Calculated properties

HSE06 gives the monoclinic HgCu2GeS3Se (010) surface in Cm (11.7 Å thin film) a computed VBM–CBM gap of 1.63 eV. HSE12s predicts that the monoclinic SnNb2Hf (010) surface in P21/m (3.6 Å thin film) has a computed VBM–CBM gap of 0.00 eV. HSE06 gives the cubic IrCa6Sr2 (111) surface in Fm-3m (13.0 Å thin film) a computed VBM–CBM gap of 0.00 eV. TASK gives tetragonal Al4OsNiB4 in P4/m a computed VBM–CBM gap of 0.00 eV. HSE06+D3(BJ) predicts that a sheet of Po3Bi2 in R-3m (1 layer) has a computed VBM–CBM gap of 0.84 eV. HSE06 gives monoclinic Ta3Li2N5 in C2/m a computed VBM–CBM gap of 0.00 eV. WC predicts that the (100) surface of CdSn4Se5 in I4/m (14.0 Å film) (remark: doubtful: the cells may differ in a second way, such as a distortion that only some of them made, so their differences needn't come from the stated change) has a computed VBM–CBM gap of 0.32 eV. HSE03 predicts that the monoclinic Sn4NiPd (010) surface in P21/c (3.5 Å thin film) has a computed VBM–CBM gap of 0.00 eV.